At the r2SCAN meta-GGA level, Pu3Si2 (P2_1/c) shows a volume per atom of 23.5 A^3/atom.
At the r²SCAN+rVV10 level, AgAlTeSe (I2_12_12_1) (at 300 K) shows a lattice contribution to the thermal conductivity along a within one grain of size 100 nm of 0.59 W m⁻¹ K⁻¹, a κL ∥ b (within one 100 nm grain) of 0.57 W m⁻¹ K⁻¹ and a c-axis κph within one 100 nm crystallite of 0.49 W m⁻¹ K⁻¹.
According to r²SCAN+rVV10 and r²SCAN, In2TeS2 (I4_1md) has a largest longitudinal piezoelectric stress constant of 0.20 C/m², a maximum longitudinal piezoelectric strain coefficient of 8.4 pC/N, a maximum shear piezoelectric coefficient d of 11.9 pC/N, an unsigned hydrostatic piezo coefficient dh of 1.2 pC/N, a longitudinal piezoelectric g constant maximised over direction of 127 mV m/N and a maximum thickness-mode electromechanical coupling coefficient k_t² of 1.7 %.
At the r²SCAN+U and HSE06 level, Li3CrO4 (P2_12_12_1) shows an elastic stiffness C11 of 81.8 GPa, an elastic stiffness C12 of 47.9 GPa, an elastic stiffness C13 of 44.3 GPa, an elastic stiffness C22 of 116 GPa, an elastic stiffness C23 of 61.9 GPa and an elastic stiffness C33 of 114 GPa.